DFT results

wurtzite GaN with Mg on 4.17% of the cation sites and Ti on 4.17% of the cation sites, stress-free, one quasi-random Ga44Mg2Ti2N48 cell, lowest unconstrained path found for polarization reversal in 48 formula units / r2SCAN+rVV10 / V‡ per cation site 23.34 Å3 / axial ratio c/a of the saddle-point configuration 1.640 / computed energy band gap (at the transition state) 2.4 eV
N2H4 on Br/Mo(110) at an Br precoverage of 5.3 atoms/nm², slab cell with a surface area of 1.12 nm² / RPBE//rev-vdW-DF2 (remark: the same calculation in rev-vdW-DF2 missed its lab check on clean surfaces; the layer rearranges into a higher form than its reference, and a lower one may exist) / E_ads (negative if bound) -0.35 eV / change in adsorption energy relative to the clean surface (positive = weaker binding) 0.56 eV
the aqueous cleavage of the Si-O bond of Si(OH)3-OSi(OH)3 (a cluster model of SiO2) by OH⁻ with N(CH3)4⁺, 3 further explicit waters, etchant at 1 mol/L, its parts already together, associative path / PBE0-D3(BJ)/SMD//B3LYP-D4 (remark: this method missed its lab check; the change with temperature is unreliable) / per-bond log10 TST rate (rate in s⁻¹) for 1 M preassociated etchant at T = 80 °C 4.0
H-terminated Si(001)-(2×1) under −3.0% biaxial strain, neutral Pb atom on Si's site, A_cell = 2.22 nm² / r2SCAN+rVV10 (remark: its k-points omit Γ, so the gap may be too wide) / computed gap of the thin slab with its surface states (with Pb in the fourth atomic layer (between the dimer rows)) 1.11 eV / computed gap of the thin slab with its surface states (with Pb in the fourth atomic layer (under a dimer row)) 1.11 eV
gas-phase reaction TaCl5 + SiH4 → TaHCl4 + SiH3Cl / ωB97M-V//PBE0-D3(BJ) (remark: not checked against measurements) / enthalpy of reaction at 298 K 30.4 kJ/mol / G(products) − G(reactants) at 298 K and 1 bar 22 kJ/mol / G(products) − G(reactants) at 500 K and 1 bar 16 kJ/mol / G(products) − G(reactants) at 700 K and 1 bar 10 kJ/mol
HfRuP (P-62m), r2SCAN structure / r2SCAN + SOC + Boltzmann transport with a constant relaxation time (remark: the same calculation in r2SCAN missed its lab check on Hall coefficients for a constant mean free path; a component's sign depends on the scattering that is assumed; so anisotropic that a polycrystal's value can lie far from the mean) / low-field ordinary Hall constant at 295 K for a field applied along the a direction (positive if hole-like) -0.872 ×10⁻¹⁰ m³/C / RH (ordinary, B → 0, B ∥ c, T = 295 K, negative if electron-like) 17.6 ×10⁻¹⁰ m³/C / direction-averaged initial slope dρ_H/dB of the ordinary Hall resistivity at 295 K (negative if electron-like) 5.30 ×10⁻¹⁰ m³/C
gas-phase dissociation NbO(OMe) → Nb(OMe) + O / r2SCAN-D4//ωB97X-D3(BJ) (remark: not checked against measurements) / bond dissociation energy at 0 K 7.53 eV
unpassivated silicon (100) in the p(2×2) tilted-dimer structure, surface Si atom (bonded to 3 Si, and to O of the adsorbate; 0.5 Å below the adsorbate-free surface's top heavy atom) beside intact adsorbed Mo(CO)6, adsorption density 0.85 nm⁻² / PBEsol ΔSCF on r2SCAN+rVV10 geometries (remark: its lab check passed, but had no case like this; at best metastable, as a reacted form is lower) / binding energy Eb of the silicon 2p3/2 level with respect to the vacuum level of the surface without adsorbates (calibrated to one measured line) 104.91 eV / Si 2p3/2 CLS relative to the substrate component 0.57 eV